[ωB97M-V//ωB97X-D3(BJ)] gas-phase dissociative ionization e⁻ + Ti(NMe2)(OH)2 → Ti(NMe2)(OH) + OH⁺ + 2 e⁻ (remark: not checked against measurements): thermochemical reaction threshold ΔE(0 K) = 18.24 eV
[r2SCAN-D4//ωB97X-D3(BJ)] the gas-phase dissociative ionization e⁻ + SiEtCl → SiEt + Cl⁺ + 2 e⁻ (remark: not checked against measurements): thermochemical reaction threshold ΔE(0 K) = 17.54 eV
[ωB97M-V//ωB97X-D3(BJ)] the gas-phase dissociative ionization e⁻ + dmp → (CH3)2NCH2CHCH2 + H⁺ + 2 e⁻, parent molecule: 3-dimethylaminopropyl radical (remark: not checked against measurements): thermochemical reaction threshold ΔE(0 K) = 14.85 eV
[ωB97M-V//ωB97X-D3(BJ)] formation of the TiF(NH2)⁺/F⁻ ion pair in electron collisions with free TiF2(NH2) molecules (remark: not checked against measurements): thermochemical reaction threshold ΔE(0 K) = 10.11 eV